{"formula": "MnPt(CN)3", "sg": "C2/m", "xc": "r2SCAN meta-GGA", "volume [Å³/atom]": 15.3}
{"formula": "PbSe", "sg": "P6_3/mmc", "xc": "HSE06 hybrid DFT", "calculated least direct gap [eV]": 0.39, "expt.": "PbSe (rocksalt, Fm-3m): smallest direct gap 0.29 eV (300 K)"}
{"formula": "CaLaAu2Ge2", "sg": "P-6m2", "xc": "r2SCAN meta-GGA", "energy of formation [eV/atom]": -0.86}
{"formula": "Be3BN3", "sg": "P63/mmc", "xc": "DFT (PBE)", "net moment [μB/atom]": 0.00}